Nb2 Pd1 S2 Se4 (space group C2/m, No. 12), neutral antisite S on the Se sublattice (next to 2 Nb and 1 Pd), 27-atom host supercell, chemical potentials taken from the elemental phases | r²SCAN (remark: doubtful: it includes the strain energy of another functional's geometry) | defect formation energy -0.24 eV
(100)-oriented Ag1 Al1 Hg2 S4 surface (space group I-42m, No. 121), film thickness 8.6 Å | GGA-PBEsol | ionization energy 6.26 eV
Ba2AuIn4Ge3 (space group C222), Sb substituting for Ge (4-fold site), 1 in 9 | PET-OMAD-S (machine-learned potential) | substitution energy -0.03 eV
Mo3Co3Al2 (space group R32), (10-10) surface, 6.0 Å film | HSE06 | density of states within about 0.2 eV of the Fermi level 0.565 states/eV per atom